DFT results

Compound  Symmetry  Functional  Result
monoclinic LaY₃In₄S₁₂  No. 6  DFT (r2SCAN)  mean distance from Y to its 6 nearest neighbours 2.818 Å; mean distance from La to its 6 nearest neighbours 2.934 Å
monoclinic YScAlN₃  No. 12  hybrid DFT (HSE06)  mean distance from Y to its 6 nearest neighbours 2.343 Å
monoclinic La₄YBiO₆  No. 12  DFT (PBEsol)  mean distance from Y to its 6 nearest neighbours 2.384 Å; mean distance from Bi to its 6 nearest neighbours 3.174 Å
SrYAgSe3  C2/m  DFT (r2SCAN)  mean distance from Y to its 6 nearest neighbours 2.881 Å
monoclinic YIn₂Sc₃O₆  No. 12  DFT (r2SCAN)  mean distance from Y to its 6 nearest neighbours 2.296 Å; mean distance from In to its 6 nearest neighbours 2.214 Å
monoclinic Sr₂YLuAg₂Se₆  No. 8  DFT (r2SCAN)  mean distance from Y to its 6 nearest neighbours 2.880 Å; mean distance from Lu to its 6 nearest neighbours 2.836 Å
Y5Si2O12  C2/m  DFT (r2SCAN)  mean distance from Y to its 6 nearest neighbours 2.293 Å
Y5InN6  P2/m  hybrid DFT (HSE06)  mean distance from Y to its 6 nearest neighbours 2.421 Å